The (010) face of Y2AlSnSi2 (C2/m, no. 12) (d_slab = 4.2 Å) was studied in revPBE, where its E_vac − E_F equals 3.02 eV.